{"formula": "isolated neutral Ne–Co diatomic system", "case": "lowest electronic state found, head-on collision, by centre-of-mass energy", "xc": "scalar-relativistic LDA", "remark": "not checked against measurements", "internuclear separation at closest approach for E = 1000 eV [Å]": 0.4052, "internuclear separation at closest approach for E = 3000 eV [Å]": 0.261}
{"formula": "isolated neutral Mg–Pd diatomic system", "case": "lowest electronic state found, head-on collision, by centre-of-mass energy", "xc": "scalar-relativistic Hartree-Fock", "remark": "not checked against measurements", "internuclear separation at closest approach for E = 1000 eV [Å]": 0.511, "internuclear separation at closest approach for E = 3000 eV [Å]": 0.3408}
{"formula": "alpha-GaN", "case": "(Al_Ga + F_N) complex, charge +2, atom: F with 1 Al at 1.88 Å and 3 Ga at 2.31 to 2.41 Å, part of the defect", "xc": "r2SCAN ΔSCF", "remark": "such values missed their lab check, which had only other elements", "F 1s binding energy minus that of fluorine substituting for nitrogen in charge state +2 [eV]": 0.45, "initial-state F 1s binding-energy shift with respect to the F_N defect with charge +2 [eV]": 0.12, "final-state contribution to the F 1s core-level shift relative to F on the N site in charge state +2 [eV]": 0.33}
{"formula": "fourth transition state in the aqueous cleavage of the Si-O bond of Si(OH)3-OAs(OH)2 (a cluster model of arsenic-doped oxide) by HF with H3O⁺", "case": "3 further explicit waters, etchant at 1 mol/L, its parts already together, associative path; at this point: Si-O breaks", "xc": "B3LYP-D4/C-PCM", "Si–O distance to the leaving group [Å]": 2.354, "abs(ν_imag) [1/cm]": 73}
{"formula": "amorphous InGaZnO₄ (a-InGaZnO₄)", "case": "O atom (neighbours Ga at 1.82 Å (which has 4 O), Zn at 1.95 Å (4 O), Zn at 1.97 Å (4 O); 5.86 Å from the defect) at an O vacancy (charge +1; the missing O was bonded to 2 Ga and 1 Zn; nearest metals Ga at 1.1 Å, Zn at 2.1 Å, Ga at 2.8 Å, Ga at 3.0 Å and Ga at 3.2 Å)", "xc": "HSE06 on r2SCAN geometries", "remark": "a learned potential made the glass; this form is never the stable one in HSE06", "s-orbital spin population in the atom's PAW sphere [electrons]": 0.006, "p contribution to the atom's net spin in its projector augmented-wave (PAW) sphere [electrons]": 0.038}
{"formula": "AlN", "sg": "P6₃mc", "case": "ordered Zn-for-Al substitution (1 per 8 Al sites), wurtzite structure, neutral Al7ZnN8 cell of symmetry P3m1, in tension along [0001], other stresses relaxed", "xc": "DFT-r2SCAN", "magnetic moment per 16-atom cell at 12.5% tensile strain [Bohr magnetons]": 1, "magnetic moment per 16-atom cell at 15% tensile strain [Bohr magnetons]": 1, "magnetic moment per 16-atom cell at 15.6% tensile strain [Bohr magnetons]": 1, "magnetic moment per 16-atom cell at 15.9% tensile strain [Bohr magnetons]": 1}
{"formula": "polar o-ZrO₂ with 6.25% of the cations replaced by Si", "case": "(111) film at -1% biaxial strain, one quasi-random Zr30Si2O64 cell, uniform polarization reversal with the polar and spacer layers swapping roles", "xc": "r2SCAN+rVV10", "remark": "this method missed its lab check; the path passes a structure below both polar states; real films switch at far lower fields", "intrinsic coercive field for forward switching, from the steepest slope of the energy path [MV/cm]": 9.3, "intrinsic coercive field from the maximum slope of the switching path, backward [MV/cm]": 12.9}
{"formula": "4H-SiC", "case": "V_Si defect, in its lowest form at each charge", "xc": "DD-r2SCAN", "remark": "not checked against measurements", "lowest eigenvalue of the elastic dipole tensor in charge state -2, with the Fermi level at the VBM (positive for lattice expansion) [eV]": 0.6, "second-largest principal value of the elastic dipole tensor P_ij at q = -2 with the Fermi level at the valence band edge (positive sign for expansion) [eV]": 0.6, "elastic dipole tensor, max. principal value (q = -2, E_F at VBM, > 0 for expansion) [eV]": 14.7}